First-principles data

nitrogen on the oxygen site near the interface of a-HfO2 on a-SiO2 (d = 1.3 Å from interface 1 into a-HfO2, local coordination 3 × Hf) was studied in HISS (remark: one site in one model; a metastable level in HSE06; includes a wider rearrangement of the stack; an unsure charge correction; the same calculation in HSE06 missed its lab check), where its (+3/+2) charge transition level above the a-HfO2 VBM equals 1.75 eV.